Simulation summary

K2Cu2MnCdS4 (P-4m2), 1 + 1 superlattice; TPSS; net magnetization: 0.50 Bohr magnetons per atom
TaTiRu2Rh2Co2 (Pmmm), 1 + 1 superlattice; SevenNet-0 (machine-learned potential); formation energy: -0.35 eV atom⁻¹
TaNbCN (Pmm2, orthorhombic), superlattice, 1/1 stacking; MACE-MPA-0 (machine-learned potential); bulk modulus: 316 GPa
PtSe2, sheet, two layers, parallel, Se over a deeper Se; WC; ionisation energy: 4.81 eV
MoSSe, two-dimensional (2D) nanosheet; PBE (remark: doubtful); ionisation energy: 6.01 eV
intermetallic MnNi3Al2Zn2 (P4mm, tetragonal), superlattice, 2/2 stacking; PBE; net magnetization: 0.32 Bohr magnetons per atom
gallium(II) sulfide, two-dimensional (2D) nanosheet; optB88-vdW; formation energy: -0.75 eV atom⁻¹
niobium disulfide, two-dimensional (2D) nanosheet, bilayer, 180° twist, S on top of Nb; PBE+D2; electron work function: 5.33 eV
InGaS2 (indium gallium sulfide), two-dimensional (2D) nanosheet; PBE+D3(BJ); formation energy: -0.57 eV atom⁻¹
Mg2SeSO2 (R3m, rhombohedral), superlattice, 1/1 stacking; PBEsol; formation energy: -1.21 eV atom⁻¹
intermetallic SrPdPt (Imma, orthorhombic), superlattice, 1/1 stacking; PBE; calculated band gap: 0.00 eV
PbI2, sheet; LDA; conduction band minimum below the vacuum level: 4.00 eV
AgAuYTlO4 (P3m1), 1 + 1 superlattice; r2SCAN (remark: doubtful); average DOS within approximately ±0.4 eV of the Fermi level: 0.085 states/eV per atom
YInCl2 (yttrium indium chloride), two-dimensional (2D) nanosheet, bilayer, 180° twist, Cl on top of Cl; LDA (remark: doubtful); electron work function: 4.82 eV
Ag2InSn (P2/m), 1 + 1 superlattice; PBEsol; formation energy: 0.02 eV atom⁻¹
ScSbTe3, sheet, two layers, turned 180°, Te over Sb; HSE06 (remark: doubtful: the step to a band edge, which was taken from another method's bands, may not hold here); ionisation energy: 3.61 eV